Relaxed structures from a DFT study of SiH2I adsorbed on Si-terminated MnP-type RhSi(011) (axes b < a < c) precovered with 10.1 F per nm²

They can include metastable forms and reference structures, such as a clean host or a free molecule. Learned potentials proposed many of the starting structures, and made any amorphous part.

A slab (F16H2IRh48Si49), relaxed in rev-vdW-DF2 with the first 48 atoms held:
116
Lattice="13.2151 0 0 -5.5688 11.9845 0 0 0 22.5" pbc="T T F"
Si 12.645 1.027 6
Si 5.431 1.414 6
Si 7.949 4.023 6
Si 0.735 4.41 6
Si 3.253 7.019 6
Si 9.255 7.406 6
Si -1.443 10.016 6
Si 4.559 10.403 6
Rh 10.353 0.718 6.726
Rh 1.421 2.201 6.726
Rh 5.657 3.714 6.726
Rh 9.94 5.197 6.726
Rh 0.961 6.71 6.726
Rh 5.244 8.194 6.726
Rh -3.735 9.707 6.726
Rh 0.548 11.19 6.726
Rh 3.475 0.243 6.992
Rh 7.711 1.756 6.992
Rh -1.221 3.239 6.992
Rh 3.015 4.752 6.992
Rh 7.298 6.235 6.992
Rh -1.681 7.748 6.992
Rh 2.602 9.231 6.992
Rh 6.838 10.744 6.992
Si 3.701 2.543 7.718
Si 9.702 2.93 7.718
Si -0.995 5.539 7.718
Si 5.006 5.926 7.718
Si 7.524 8.535 7.718
Si 0.31 8.922 7.718
Si 2.828 11.531 7.718
Si -4.386 11.918 7.718
Si 0.161 2.173 8.795
Si 6.162 2.559 8.795
Si 8.68 5.169 8.795
Si 1.466 5.556 8.795
Si 3.984 8.165 8.795
Si -3.23 8.552 8.795
Si -0.712 11.161 8.795
Si 5.289 11.548 8.795
Rh 6.848 0.35 9.521
Rh 11.084 1.863 9.521
Rh 2.152 3.346 9.521
Rh 6.388 4.859 9.521
Rh -2.544 6.343 9.521
Rh 1.692 7.856 9.521
Rh 5.975 9.339 9.521
Rh -3.004 10.852 9.521
Rh 4.223 1.373 9.745
Rh 3.724 5.901 9.684
Rh 8.059 7.413 9.73
Rh -0.967 8.893 9.738
Rh 8.457 2.951 9.762
Rh -0.471 4.385 9.751
Rh 3.353 10.399 9.813
Rh 7.574 11.911 9.815
Si 5.747 7.065 10.375
Si 9.115 0.718 10.468
Si 1.957 1.102 10.511
Si 4.403 3.718 10.461
Si 10.456 4.117 10.517
Si -0.171 6.7 10.526
Si 8.268 9.72 10.534
Si 1.052 10.026 10.481
Si 11.663 0.685 11.624
Si 0.798 3.358 11.647
Si 6.894 3.708 11.642
Si 9.377 6.372 11.611
Si 4.576 9.24 11.592
Si -2.478 9.686 11.612
Si 5.559 0.431 11.715
Rh 6.989 6.142 12.129
Rh 7.708 1.454 12.184
Rh 11.672 2.985 12.165
Rh -1.774 7.447 12.219
Rh 2.279 8.915 12.236
Rh -2.318 11.921 12.161
Rh 2.834 4.401 12.318
Rh 4.347 6.985 12.26
Rh 6.592 10.137 12.281
Rh 0.645 1.109 12.4
Rh 4.979 2.681 12.413
Rh 9.05 4.128 12.41
Rh 8.822 8.504 12.412
Rh -0.211 10.108 12.414
Rh 0.232 5.592 12.49
Rh 4.14 11.457 12.555
Si 5.198 4.942 13.25
Si 2.265 6.513 13.222
Si 9.778 1.968 13.29
Si 1.836 11.157 13.272
Si 0.251 7.978 13.369
Si 6.657 8.023 13.638
H 4.386 11.524 14.217
Si 2.552 3.292 14.33
F 9.761 5.266 14.332
Si -2.218 6.38 14.293
Si -2.68 11.142 14.347
Si 6.098 11.18 14.273
H 12.318 0.558 14.401
F 1.286 2.227 14.366
F 5.193 7.965 14.402
F -3.824 9.958 14.398
F 3.799 2.318 14.707
F 2.547 6.683 14.805
F 9.906 1.958 14.899
F 5.318 4.925 14.855
F -1.066 5.445 14.94
F 1.65 11.317 14.863
F 7.591 7.877 14.95
F 0.204 8.072 14.973
F -1.374 10.421 14.962
F 2.369 0.1 15.527
F -2.656 7.38 15.45
F 2.285 4.117 15.658
I 5.888 10.468 16.595

A slab (F16H2IRh48Si49), relaxed in rev-vdW-DF2 with the first 48 atoms held:
116
Lattice="13.2151 0 0 -5.5688 11.9845 0 0 0 22.5" pbc="T T F"
Si 12.645 1.027 6
Si 5.431 1.414 6
Si 7.949 4.023 6
Si 0.735 4.41 6
Si 3.253 7.019 6
Si 9.255 7.406 6
Si -1.443 10.016 6
Si 4.559 10.403 6
Rh 10.353 0.718 6.726
Rh 1.421 2.201 6.726
Rh 5.657 3.714 6.726
Rh 9.94 5.197 6.726
Rh 0.961 6.71 6.726
Rh 5.244 8.194 6.726
Rh -3.735 9.707 6.726
Rh 0.548 11.19 6.726
Rh 3.475 0.243 6.992
Rh 7.711 1.756 6.992
Rh -1.221 3.239 6.992
Rh 3.015 4.752 6.992
Rh 7.298 6.235 6.992
Rh -1.681 7.748 6.992
Rh 2.602 9.231 6.992
Rh 6.838 10.744 6.992
Si 3.701 2.543 7.718
Si 9.702 2.93 7.718
Si -0.995 5.539 7.718
Si 5.006 5.926 7.718
Si 7.524 8.535 7.718
Si 0.31 8.922 7.718
Si 2.828 11.531 7.718
Si -4.386 11.918 7.718
Si 0.161 2.173 8.795
Si 6.162 2.559 8.795
Si 8.68 5.169 8.795
Si 1.466 5.556 8.795
Si 3.984 8.165 8.795
Si -3.23 8.552 8.795
Si -0.712 11.161 8.795
Si 5.289 11.548 8.795
Rh 6.848 0.35 9.521
Rh 11.084 1.863 9.521
Rh 2.152 3.346 9.521
Rh 6.388 4.859 9.521
Rh -2.544 6.343 9.521
Rh 1.692 7.856 9.521
Rh 5.975 9.339 9.521
Rh -3.004 10.852 9.521
Rh 4.22 1.367 9.737
Rh 3.726 5.901 9.665
Rh 8.054 7.398 9.732
Rh 8.446 2.95 9.78
Rh -0.457 4.389 9.753
Rh -0.95 8.916 9.761
Rh 7.566 11.909 9.776
Rh 3.369 10.396 9.851
Si 9.093 0.745 10.443
Si 4.389 3.732 10.447
Si 5.729 7.058 10.39
Si 1.957 1.098 10.524
Si 10.493 4.101 10.507
Si -0.183 6.716 10.512
Si 8.252 9.712 10.492
Si 1.095 10.045 10.535
Si 5.486 0.348 11.616
Si 11.596 0.707 11.616
Si 6.885 3.663 11.631
Si 9.399 6.32 11.595
Si -2.503 9.671 11.626
Si 0.851 3.392 11.671
Si 4.595 9.273 11.686
Rh 7.04 6.042 12.077
Rh 2.266 8.675 12.143
Rh 7.609 1.437 12.159
Rh 11.698 2.985 12.178
Rh -1.791 7.424 12.218
Rh -2.433 11.908 12.218
Rh 9.062 4.103 12.349
Rh 2.888 4.429 12.344
Rh 0.563 1.098 12.356
Rh 4.973 2.625 12.352
Rh 4.496 7.021 12.38
Rh 8.756 8.428 12.364
Rh -0.267 10.068 12.421
Rh 6.726 10.405 12.354
Rh 4.098 11.514 12.446
Rh 0.302 5.645 12.467
Si 9.749 1.998 13.249
Si 5.219 4.877 13.258
Si 2.344 6.512 13.29
Si 6.512 8.085 13.255
Si 0.221 7.959 13.395
Si -4.273 11.038 13.606
H 4.047 11.7 14.099
F 6.712 0.59 14.3
F 3.49 1.86 14.349
Si 2.557 3.215 14.299
F 9.722 5.246 14.329
Si -2.226 6.317 14.279
F -3.913 9.579 14.336
Si 5.758 11.272 14.323
Si 0.595 11.017 14.378
F 1.076 2.591 14.551
H 11.826 0.636 14.716
F 5.508 4.779 14.836
F 9.691 2.042 14.863
F -1.084 5.357 14.902
F 2.552 6.634 14.889
F 6.547 7.928 14.855
F 0.177 8.009 15.008
F 1.885 10.306 15.014
F -4.502 11.825 15.007
F -2.636 7.318 15.447
F -0.51 11.087 15.523
F 2.882 3.936 15.675
I 5.13 10.253 16.448

A slab (F16Rh48Si48), relaxed in rev-vdW-DF2 with the first 48 atoms held:
112
Lattice="13.2151 0 0 -5.5688 11.9845 0 0 0 22.5" pbc="T T F"
Si 12.645 1.027 6
Si 5.431 1.414 6
Si 7.949 4.023 6
Si 0.735 4.41 6
Si 3.253 7.019 6
Si 9.255 7.406 6
Si -1.443 10.016 6
Si 4.559 10.403 6
Rh 10.353 0.718 6.726
Rh 1.421 2.201 6.726
Rh 5.657 3.714 6.726
Rh 9.94 5.197 6.726
Rh 0.961 6.71 6.726
Rh 5.244 8.194 6.726
Rh -3.735 9.707 6.726
Rh 0.548 11.19 6.726
Rh 3.475 0.243 6.992
Rh 7.711 1.756 6.992
Rh -1.221 3.239 6.992
Rh 3.015 4.752 6.992
Rh 7.298 6.235 6.992
Rh -1.681 7.748 6.992
Rh 2.602 9.231 6.992
Rh 6.838 10.744 6.992
Si 3.701 2.543 7.718
Si 9.702 2.93 7.718
Si -0.995 5.539 7.718
Si 5.006 5.926 7.718
Si 7.524 8.535 7.718
Si 0.31 8.922 7.718
Si 2.828 11.531 7.718
Si -4.386 11.918 7.718
Si 0.161 2.173 8.795
Si 6.162 2.559 8.795
Si 8.68 5.169 8.795
Si 1.466 5.556 8.795
Si 3.984 8.165 8.795
Si -3.23 8.552 8.795
Si -0.712 11.161 8.795
Si 5.289 11.548 8.795
Rh 6.848 0.35 9.521
Rh 11.084 1.863 9.521
Rh 2.152 3.346 9.521
Rh 6.388 4.859 9.521
Rh -2.544 6.343 9.521
Rh 1.692 7.856 9.521
Rh 5.975 9.339 9.521
Rh -3.004 10.852 9.521
Rh 4.23 1.372 9.741
Rh -0.465 4.391 9.745
Rh 3.736 5.908 9.673
Rh 8.048 7.408 9.726
Rh -0.972 8.9 9.735
Rh 3.341 10.351 9.726
Rh 8.456 2.951 9.764
Rh 7.59 11.943 9.829
Si 9.108 0.706 10.447
Si 5.724 7.056 10.428
Si 1.98 1.107 10.493
Si 4.406 3.727 10.451
Si 10.466 4.103 10.509
Si -0.175 6.711 10.519
Si 8.259 9.71 10.534
Si 1.073 10.016 10.471
Si 0.863 3.444 11.648
Si 9.416 6.371 11.614
Si 4.691 9.403 11.623
Si -2.493 9.691 11.626
Si 5.565 0.441 11.71
Si 11.719 0.754 11.707
Si 6.908 3.717 11.653
Rh 7.071 6.089 12.117
Rh 6.701 10.458 12.145
Rh 7.676 1.487 12.186
Rh 11.74 3.049 12.169
Rh -1.751 7.475 12.225
Rh -2.317 11.924 12.159
Rh 2.9 4.514 12.316
Rh 2.381 9.006 12.256
Rh 0.741 1.207 12.401
Rh 4.974 2.688 12.393
Rh 9.101 4.088 12.411
Rh 8.756 8.473 12.443
Rh -0.19 10.113 12.392
Rh 4.103 11.597 12.395
Rh 0.328 5.69 12.498
Rh 4.596 7.207 12.463
Si 5.188 4.951 13.236
Si 2.398 6.649 13.21
Si 1.849 11.194 13.244
Si 9.838 1.901 13.277
Si 0.307 8.022 13.37
Si 6.61 7.946 13.663
F 6.312 9.519 14.198
Si 2.587 3.37 14.32
F 9.884 5.178 14.294
Si -2.182 6.388 14.285
F -3.977 9.946 14.317
Si -2.804 11.123 14.312
F 1.283 2.35 14.361
F 3.782 2.326 14.675
F 5.378 4.85 14.83
F 2.68 6.779 14.801
F 1.713 11.347 14.837
F 10.085 1.87 14.867
F -1.006 5.574 15.027
F 0.264 8.136 14.972
F -1.542 10.374 14.973
F 6.882 7.321 15.115
F -2.785 7.386 15.372
F 2.21 0.095 15.46
F 2.367 4.199 15.653
